DFT results

When trigonal VSi3C4 in P3m1, No. 156 is calculated with DFT-r2SCAN, the near-Fermi-level density of states (DOS, window half-width ≈ 0.2 eV) is 0.152 states/eV per atom, the electron spin polarization in an energy window around E_F is 29.86 % and the highest spin magnetic moment among all atomic sites is 0.626 μB. When rhombohedral thallium gallium telluride (TlGaTe2) in R-3m, No. 166 is calculated with PET-OMAD-S (machine-learned potential), the compression modulus is 44 GPa. We ran SevenNet-0 (machine-learned potential) on hexagonal Ba2CuSe3 in P-6, No. 174 (remark: without LO-TO splitting) and found that its ω_max(Γ) is 247 cm⁻¹. We ran PET-OMat-S (machine-learned potential) on tetragonal Ru4Pt2NiAl7 in P4mm, No. 99 (at 12 GPa) and found that its volume is 12.9 Å³/atom. When HfTa2Nb2Ge5 in R3m is calculated with DFT-r2SCAN, the theoretical density is 9.873 g cm⁻³, the mean NN distance is 2.615 Å, the lattice constant a is 3.729 Å, the c-axis lattice parameter is 45.64 Å and the average Ge-site bond length (6 nearest neighbors) is 2.637 Å. We ran SevenNet-0 (machine-learned potential) on monoclinic FeCoNi2Si8 in Cm, No. 8 and found that its frequency of the lowest Γ-point optical mode (negative values denote imaginary frequencies) is 66.48 cm⁻¹. When rhombohedral Hg5SSe2Te2 in R3m, No. 160 is calculated with Stillinger-Weber (force field), the volume is 29.6 Å³/atom. We ran DFT-PBEsol on trigonal HgZnS2 in P3m1, No. 156 and found that its volume is 22.1 Å³/atom. When tetragonal CaPbRu2O6 in I-42m, No. 121 is calculated with MACE-MPA-0 (machine-learned potential), the volume is 12.3 Å³/atom. When tetragonal Fe5Co2Pt2Ni in P4/mmm, No. 123 (+1% uniaxial strain along [110]) is calculated with DFT-PBEsol, the calculated VBM–CBM gap is 0.00 eV. When rhombohedral lithium hexafluoroarsenate (LiAsF6) in R-3, No. 148 is calculated with PBEsol+D3(BJ), the volume is 11.1 Å³/atom. We ran DFT-PBEsol on PbSrZr2O6 in Pmm2 and found that its calculated VBM–CBM gap is 3.25 eV.